DFT results

## orthorhombic Zr<sub>2</sub>RuRh (Amm2)
HSE results
remark: doubtful: the cell and its end members may not have kept one structure
ΔH<sub>mix</sub> relative to ZrRh (Cmcm) and ZrRu (Cmcm): -16.26 meV atom⁻¹

## orthorhombic Zr<sub>4</sub>Ru<sub>3</sub>Rh (Amm2)
GGA-PBEsol results
remark: doubtful: the cell and its end members may not have kept one structure
ΔH<sub>mix</sub> relative to ZrRh (Cmcm) and ZrRu (Cmcm): 2.155 meV atom⁻¹

## Zr4RuRh3 (Amm2)
GGA-PBEsol results
remark: doubtful: the cell and its end members may not have kept one structure
ΔH<sub>mix</sub> relative to ZrRh (Cmcm) and ZrRu (Cmcm): -26.97 meV atom⁻¹